{"formula": "Nb2GaC MAX phase", "sg": "P63/mmc", "case": "+2.4% biaxial strain in the (11-20) plane, other dimensions held", "xc": "PET-MAD-S 1.6 (machine-learned potential)", "remark": "without LO-TO splitting", "highest zone-center phonon frequency [cm⁻¹]": 591}